Hf6AlGa2N3 (space group C2/m, #12); PET-MAD-S 1.6 (machine-learned potential); lowest Γ-point phonon frequency excluding acoustic modes (imaginary reported as negative): 93.25 1/cm
Li2CaMgI6 (space group R3, #146); DFT (PBEsol); G_VRH: 10.74 GPa; E_VRH: 27.71 GPa; single-crystal elastic constant C11: 34.54 GPa; single-crystal elastic constant C12: 14.23 GPa; single-crystal elastic constant C13: 15.57 GPa
Sr3Bi2 (space group R-3, #148); PET-MAD-S 1.6 (machine-learned potential); lowest Γ-point phonon frequency excluding acoustic modes (imaginary reported as negative): 50.20 1/cm
C2H7N3O2 (space group P-1, #2), under an applied pressure of 3 GPa; HISS; calculated bandgap energy: 5.49 eV
Sc2Y2GaN5 (space group R-3m); PBEsol0; bulk modulus B0: 207 GPa
Zr10CrW (space group P-1, #2), -1.6% biaxial strain parallel to (001); DFT (PBEsol); electronic DOS in a window of about ±0.4 eV centered on the Fermi energy: 1.349 states/eV per atom; strain energy: 5.469 meV/atom; direction-averaged in-plane stress σip (positive for tension): -2.645 GPa
Na2Bi2O2SSe (space group Cm); SevenNet-0 (machine-learned potential); formation energy: -0.96 eV per atom
Sr4CaS5 (space group I4/mmm); DFT (PBEsol) (remark: doubtful); average electron effective mass: 0.40 m_0
Hf3Co2Ti2Si5 (space group Pmm2, #25); DFT (PBEsol); V/N: 16.8 Å³/atom
Pt2Cu3 (space group R-3m, #166); DFT (PBEsol); formation energy: -0.04 eV per atom
Sr6Ca6SnSi5 (space group P-6, #174); PET-MAD-S 1.6+D3(BJ) (machine-learned potential); V/N: 30.4 Å³/atom
ordered Zr0.5Ti0.5O2 (space group Pmmm, #47); SevenNet-0 (machine-learned potential); V/N: 12.1 Å³/atom
Mg2Pt2Ga (space group Immm, #71); PET-MAD-S 1.6 (machine-learned potential); formation energy: -0.85 eV per atom
2H-WTe2, +1.5% uniaxial strain parallel to [11-20]; HLE17; median energy of optical transitions: 3.104 eV
In3Al2NSb4 (space group C2, #5); r2SCAN meta-GGA; formation energy: -0.25 eV per atom
ScP (space group P63/mmc, #194); DFT (PBEsol); lowest Γ-point phonon frequency excluding acoustic modes (imaginary reported as negative): 171.9 1/cm
Cd2Pb3Sn3S8 (space group Pmm2, #25), under uniaxial strain of +1.5% in the [100] direction, other dimensions fixed; r2SCAN meta-GGA; strain energy: 1.328 meV/atom; σ (uniaxial, tension positive): 1.279 GPa
trippkeite CuAs2O4, -0.75% biaxial strain parallel to (110); rev-vdW-DF2; maximum spin magnetic moment on a single atom: 0.607 Bohr magnetons; strain energy: 0.750 meV/atom; direction-averaged in-plane stress σip (positive for tension): -0.863 GPa
MoReS4, sheet, +1.5% biaxial strain in its plane; PET-MAD-S 1.6 (machine-learned potential); strain energy: 5.734 meV/atom; mean in-plane stress (σxx + σyy)/2 (negative in compression): 2.091 N/m
Sc4AsS4 (space group C2/m, #12), under uniaxial strain of +4.5% in the [100] direction, other dimensions fixed; HSE06 hybrid DFT; calculated bandgap energy: 0.00 eV
BaIrPtO6 (space group P312), +1% biaxial strain in the (0001) plane; r2SCAN meta-GGA; net spin moment: 0.33 μB per atom
Nb3Ru (space group Pm-3n, #223), under uniaxial strain of +1% in the [111] direction, other dimensions fixed; r2SCAN+rVV10; electronic DOS in a window of about ±0.2 eV centered on the Fermi energy: 0.667 states/eV per atom; strain energy: 1.564 meV/atom; σ (uniaxial, tension positive): 2.955 GPa
Au4B (space group R-3m, #166); r2SCAN meta-GGA; lattice parameter along the a axis: 6.069 angstrom; mass per unit volume: 16.26 g/cm3; ⟨dNN⟩: 2.350 angstrom; shortest bond length from B to its first coordination sphere: 2.217 angstrom; distance from B to its farthest first-shell neighbor: 2.241 angstrom
Sc6SnTe4S (space group C2/m, #12); HSE06 hybrid DFT (remark: without LO-TO splitting); highest Γ-point phonon frequency: 344 1/cm